Calculated properties

tetragonal Zn$_{2}$Cu (P4/nmm), -3.6% biaxial strain in the (001) plane by r2SCAN -> a 2.708 Å, cell length c 10.63 Å, D$_{calc}$ 8.274 g/cm^3, mean distance to the closest neighbouring atom 2.577 Å, shortest center-to-vertex distance in the Cu coordination polyhedron 2.506 Å, maximum first-shell bond length around copper 2.708 Å; vs measured: unstrained Zn2Cu (danbaite, cubic): density = 7.36 g/cm³ (calculated from cell, X-ray)
monoclinic In$_{2}$Ga$_{2}$AsP$_{2}$Sb (P2), +2% biaxial strain in the (100) plane by LDA -> cell volume per atom 25 Å^3/atom
SrLaO4 (Cm) by HSE06 -> formation energy -2.2 eV per atom
ScGa2 (P6/mmm) by HSE06 -> D(E) averaged from about 0.2 eV below to about 0.2 eV above E$_{F}$ 0.324 states/eV per atom, ⟨v$_{F}$⟩ 7.045 10⁵ m/s